{"compound": "melilite-type Sr2CoGe2O7", "system": "Sb atom occupying a Co lattice site (SbCo), substituted fraction x = 1/4", "method": "r²SCAN", "ΔE_sub [eV]": 2.00}
{"compound": "monoclinic AgC4N3 (silver(I) tricyanomethanide)", "space_group": "Cm", "system": "Se atom occupying a C lattice site (SeC) (site 3 of 3), substituted fraction x = 1/16", "method": "MACE-MPA-0+D3(BJ) (machine-learned potential)", "ΔE_sub [eV]": 1.96}
{"compound": "monoclinic Ba2Bi2O2Se3", "space_group": "C2/m", "system": "Mg atom occupying a Bi lattice site (MgBi), substituted fraction x = 1/6", "method": "BEEF-vdW", "remark": "doubtful: it includes the strain energy of another functional's geometry", "ΔE_sub [eV]": -0.54}
{"compound": "cubic Si (elemental silicon)", "space_group": "Ia-3", "system": "substitutional Bi (BiSi), substituted fraction x = 1/64", "method": "WC", "remark": "doubtful: it includes the strain energy of another functional's geometry", "ΔE_sub [eV]": 1.34}